First-principles data

| crystal | system | theory | remark | result |
|---|---|---|---|---|
| SiO2 on Si(001) (model 3) | O dangling bond (backed by one Si) with Cl in place of the O (charge 0; 5.5 Å into the amorphous SiO2 from the interface; nearest its centre are Cl at 0.0 Å, Si at 2.0 Å and O at 2.9 Å) in a stack | PBEsol on HSE06 geometries | atoms' shifts narrowly missed their lab check; one small model of the interface | defect-induced initial-state Si 2p core-level shift for one atom 2.0 Å from the defect center 0.66 eV; defect-induced initial-state O 1s core-level shift for one atom 2.9 Å from the defect center 0.31 eV; defect-induced O 1s core-level binding energy shift (initial-state approximation, single atom at 3.0 Å from the defect centre, lower-valued of 2 groups there) -0.10 eV; initial-state O 1s BE shift due to the defect for the atom with the higher of 2 distinct values 3.0 Å from its center 0.30 eV; defect-induced O 1s core-level binding energy shift (initial-state approximation, single atom at 3.1 Å from the defect centre, lower-valued of 2 groups there) -0.45 eV; initial-state O 1s BE shift due to the defect for the atom with the higher of 2 distinct values 3.1 Å from its center 0.31 eV |
| Si4O5N2 on Si(001) | O vacancy with added H (charge +1; 0.1 Å into the Si from the interface; nearest its centre are Si at 0.9 Å, H at 1.0 Å and Si at 2.1 Å) in a stack | PBEsol on HSE06 geometries | atoms' shifts narrowly missed their lab check; one small model of the interface | defect-induced initial-state Si 2p core-level shift for one atom 0.9 Å from the defect center -0.25 eV; defect-induced initial-state Si 2p core-level shift for one atom 2.1 Å from the defect center 0.33 eV; defect-induced initial-state O 1s core-level shift for one atom 2.5 Å from the defect center 0.41 eV; defect-induced initial-state Si 2p core-level shift for one atom 2.8 Å from the defect center 0.51 eV; defect-induced initial-state Si 2p core-level shift for one atom 3.0 Å from the defect center 0.44 eV; defect-induced O 1s core-level binding energy shift (initial-state approximation, single atom at 3.0 Å from the defect centre, lower-valued of 2 groups there) 0.22 eV |
| ZrO2/SiO2 on a (001)-oriented silicon substrate | O vacancy (charge 0; 0.1 Å into the amorphous SiO2 from the Si/SiO2 interface at the channel's upper face; nearest its centre are Si at 1.3 Å, Si at 1.3 Å and O at 2.2 Å) in a stack | PBEsol on HSE06 geometries | atoms' shifts narrowly missed their lab check; one small model of the interface | defect-induced initial-state Si 2p core-level shift for one atom 3.6 Å from the defect center 0.08 eV; defect-induced Si 2p XPS binding energy shift in the initial-state approximation, averaged over 2 atoms located 3.7 Å from the center of the defect -0.05 eV; defect-induced initial-state O 1s core-level shift for one atom 3.8 Å from the defect center 0.01 eV; defect-induced O 1s XPS binding energy shift in the initial-state approximation, averaged over 3 atoms located 3.9 Å from the center of the defect -0.02 eV; defect-induced initial-state Si 2p core-level shift for one atom 4.2 Å from the defect center -0.01 eV |
| SiO2/4H-SiC(11-20) | Si vacancy (charge +1; spin moment 1 μB; 3.8 Å into the 4H-SiC from the interface; nearest its centre are C at 0.5 Å, C at 1.7 Å and C at 1.7 Å) in a stack | PBEsol on HSE06 geometries | atoms' shifts narrowly missed their lab check; one small model of the interface; atoms move off their sites | average initial-state Si 2p BE shift due to the defect for the 2 atoms in the higher-valued of 2 groups 3.1 Å from its center 0.95 eV; defect-induced initial-state C 1s core-level shift for one atom 3.1 Å from the defect center 0.54 eV; defect-induced Si 2p core-level binding energy shift (initial-state approximation, single atom at 3.2 Å from the defect centre, lower-valued of 2 groups there) 0.26 eV; initial-state Si 2p BE shift due to the defect for the atom with the higher of 2 distinct values 3.2 Å from its center 0.80 eV |
| Si3N4 on Si(001) | N dangling bond (backed by two Si) with added H (charge +2; 0.1 Å into the amorphous Si3N4 from the interface; nearest its centre are H at 0.5 Å, N at 0.5 Å and Si at 1.9 Å) in a stack | PBEsol on HSE06 geometries | atoms' shifts narrowly missed their lab check; one small model of the interface; includes a wider rearrangement of the stack | defect-induced Si 2p core-level binding energy shift (initial-state approximation, single atom at 3.2 Å from the defect centre, lower-valued of 2 groups there) 0.09 eV; initial-state Si 2p BE shift due to the defect for the atom with the higher of 2 distinct values 3.2 Å from its center 0.49 eV; defect-induced initial-state N 1s core-level shift for one atom 3.2 Å from the defect center 0.60 eV; defect-induced initial-state N 1s core-level shift for one atom 3.4 Å from the defect center 0.43 eV; defect-induced initial-state Si 2p core-level shift for one atom 3.5 Å from the defect center 0.80 eV; defect-induced initial-state N 1s core-level shift for one atom 3.6 Å from the defect center 0.54 eV |
| HfO2 layer on the (001) surface of silicon | Si dangling bond (backed by three Si) with N in place of the Si (charge 0; 1.2 Å into the Si from the interface; nearest its centre are N at 0.0 Å, Si at 1.8 Å and Si at 1.8 Å) in a stack | PBEsol on HSE06 geometries | atoms' shifts narrowly missed their lab check; one small model of the interface | defect-induced Si 2p XPS binding energy shift in the initial-state approximation, averaged over 3 atoms located 1.8 Å from the center of the defect 0.45 eV; defect-induced initial-state O 1s core-level shift for one atom 2.8 Å from the defect center 0.06 eV; defect-induced Si 2p XPS binding energy shift in the initial-state approximation, averaged over 2 atoms located 3.1 Å from the center of the defect -0.33 eV; defect-induced Si 2p core-level binding energy shift (initial-state approximation, single atom at 3.5 Å from the defect centre, lower-valued of 2 groups there) -0.20 eV; average initial-state Si 2p BE shift due to the defect for the 2 atoms in the higher-valued of 2 groups 3.5 Å from its center -0.04 eV; defect-induced Si 2p XPS binding energy shift in the initial-state approximation, averaged over 2 atoms located 3.7 Å from the center of the defect -0.06 eV |
| Si3N4 on the polar faces of Al0.25Ga0.75N | N vacancy (charge -1; 1.2 Å into the amorphous Si3N4 from the interface at the metal face (0001) of Al0.25Ga0.75N; nearest its centre are Si at 1.1 Å, Ga at 1.8 Å and Si at 1.9 Å) in a stack | PBEsol on HSE06 geometries | atoms' shifts narrowly missed their lab check; one small model of the interface | defect-induced initial-state Si 2p core-level shift for one atom 3.4 Å from the defect center -0.23 eV; defect-induced initial-state N 1s core-level shift for one atom 3.4 Å from the defect center -0.03 eV; defect-induced initial-state N 1s core-level shift for one atom 3.6 Å from the defect center -0.30 eV; defect-induced initial-state Ga 2p core-level shift for one atom 3.6 Å from the defect center -0.34 eV |